HgGe₄I₈ [No. 12]
functional: r2SCAN+rVV10
avg. Bader vol. (Hg): 41.5 Å3
avg. Bader vol. (Ge): 19.3 Å3
avg. Bader vol. (I): 44.6 Å3

C₁₅H₁₄N₂O₂ [No. 2]
functional: r2SCAN+rVV10
avg. Bader vol. (C): 10.2 Å3
avg. Bader vol. (H): 6.2 Å3
avg. Bader vol. (O): 17.2 Å3
avg. Bader vol. (N): 11.8 Å3

SrCa3Ni [P-1]
functional: r2SCAN+rVV10
avg. Bader vol. (Sr): 30.3 Å3
avg. Bader vol. (Ca): 33.9 Å3
avg. Bader vol. (Ni): 46.9 Å3

NiPdTe2 [P-1]
functional: r²SCAN
avg. Bader vol. (Ni): 12.2 Å3
avg. Bader vol. (Pd): 19.1 Å3
avg. Bader vol. (Te): 28.7 Å3